Br10 Co1 Y6 (P-1, No. 2) / r2SCAN+rVV10 / volume 30.1 Å³/atom
O7 Os1 Tb3 (Cmcm, No. 63) / r²SCAN (remark: 4f levels left out) / calculated least direct gap 1.33 eV / calculated band gap with spin-orbit coupling 0.98 eV
Co1 In1 O6 Sr3 (R-3c, No. 167) / r2SCAN+U / isochoric specific heat at 298 K 0.420 J/(g K)
Ba3 Cu3 O12 Sc4 (I4/mcm, No. 140) / r²SCAN / net magnetic moment 0.14 μB/atom